Q: What does r²SCAN molecular dynamics give for one impact of a neutral 50 eV Ar atom on bare Si0.5Ge0.5(100), with buckled dimers (p(2×2)) (incident along the normal, on a line that passes 0.80 Å from Ge at the top and 1.81 Å from Ge 1.5 Å below the top, slab at 0 K) (remark: not checked against measurements; not converged with the k-mesh; one trajectory, not a mean)?
A: The number of lost slab bonds between the atoms that remain, after relaxing is 20 and the N_new, new bonds in the slab between remaining atoms after relaxing is 24.

Q: What does r²SCAN+rVV10 give for antipolar orthorhombic (Pbca) HfO2 with Ba on 3.12% of the cation sites and Mo on 3.12% of the cation sites (stress-free, one quasi-random Hf30BaMoO64 cell)?
A: The average Bader charge of Ba is 1.53 e, the average Bader charge of Hf is 2.73 e, the average Bader charge of Mo is 2.85 e and the average Bader charge of O is -1.35 e.

Q: What does r²SCAN with HSE06 band edges give for F on As's site in InAl3As4 (P-43m) (an ordered alloy)?
A: The (+2/0) level relative to the valence band maximum is 0.61 eV and the (+2/0) level's depth below the conduction band minimum is 1.54 eV.

Q: What does ωB97M-V//ωB97X-D3(BJ) give for an intermediate of the gas-phase protolysis Pt(CH3)2CpCl + HCl → Pt(CH3)CpCl2 + CH4 (singlet spin state, no reacting bonds other than Pt–C (old) and H–C (new)) (remark: not checked against measurements)?
A: The ΔH_298 with respect to the isolated reactants is 133.6 kJ mol⁻¹.

Q: What does B3LYP-D4/C-PCM with 12 explicit outer waters give for aqueous [Co(C2H3O2)3(H2O)3]⁻ (octahedral, quartet, ligand bound by 3 carboxyl O; ligand, in any protonation state: acetate)?
A: The mean length of the Co–O bonds to the ligand's carboxyl donors is 2.124 Å, the mean Co–O(water) bond distance is 2.142 Å, the nHB donated to outer-shell waters is 3 and the count of accepted hydrogen bonds from outer-sphere water is 10.

Task: estimate the B3LYP-D4/C-PCM result for the intermediate in the aqueous cleavage of the Si-C bond of Si(OH)2F-CH3 (a cluster model of a low-k organosilicate) by H3PO4 (3 further explicit waters, etchant at 1 mol/L, associative path; at this point: adduct).
Answer: distance between the central Si and the leaving C 1.859 Å

Task: estimate the DD-r²SCAN result for the V_N–Hᵢ center in beta-silicon nitride (P6₃/m, hexagonal) (N site surrounded by 3 Si atoms averaging 1.73 Å away, m_tot(q = +2) = 0 μB, m_tot(q = +1) = 1 μB) (remark: one charge is never the lowest (negative U); such values missed their lab check).
Answer: emission bandwidth at 0 K for electron capture by a center of charge +2 0.44 eV and luminescence band width at 0 K for capture of a hole by the defect with charge +1 0.62 eV

Task: estimate the HSE06+D3(BJ) result for an O vacancy near the a-Al₂O₃/monolayer-WSe₂ interface (layer: amorphous Al₂O₃, distance from interface 2: 4.3 Å, bonded atoms: 3 Al) (remark: one site in one model; one charge is only metastable; includes a wider rearrangement of the stack; the defect moves or rebonds away from this site; not converged with the cell's size; a lower structure may be missing; this method missed its lab check; includes rebonding).
Answer: ε_vert(+1 → +2) − E_VBM(monolayer WSe₂) -0.33 eV, reorganisation energy released in charge state +2 after vertical charge transition from +1 3.32 eV and offset ΔQ of the potential energy minima in the configuration coordinate diagram, +2/+1 7.9 amu^½ Å